cubic perovskite O3PbZr | DFT-HSE06 | calculated smallest direct band-gap energy Eg,dir: 3.48 eV | calculated Eg^SOC: 3.10 eV
zirconium selenide (Zr3Se5) (No. 156) | r²SCAN+rVV10 | formation energy from the elements: -1.6 eV per atom
BaGe2HgO6 (No. 2) | DFT-r2SCAN | average volume per atom: 16 Å³ per atom
AlN2O6P3 (No. 5) | r²SCAN+rVV10 | average volume per atom: 13 Å³ per atom
calcium yttrium antimonide (Ca3Y2Sb4) (No. 139) | DFT-r2SCAN | average volume per atom: 34 Å³ per atom
strontium cadmium indium antimonide (SrCdInSb2) (No. 166) | r²SCAN+rVV10 | ρ_calc: 5.81 g/cc | energy above the convex hull of competing phases: 8 meV per atom | E_coh per atom: 2.92 eV per atom
bismuth molybdenum oxide (BiMo2O7) (No. 11) | r²SCAN+U+rVV10 (remark: the magnetic order is undecided) | maximum local magnetic moment: 0.21 μ_B | magnetic polarization J: 0.04 T | Fermi-level spin polarization magnitude: 13 % | E(lowest non-FM order) − E(FM): 0.0 meV per magnetic atom
SnSiF (P-1) | r²SCAN+rVV10 | formation energy from the elements: -1.3 eV per atom
ZnAl3O5 (C2/c) | DFT-r2SCAN | calculated bandgap energy: 0.7 eV
MgIrAs2Se6 (Pbca) | r²SCAN+rVV10 | average volume per atom: 21 Å³ per atom
intermetallic SrCoPd (No. 129) | DFT-r2SCAN | magnetization M: 0.0 Bohr magnetons per atom
titanium niobium antimonide (Ti3Nb2Sb) (No. 147) | DFT-r2SCAN | average volume per atom: 18 Å³ per atom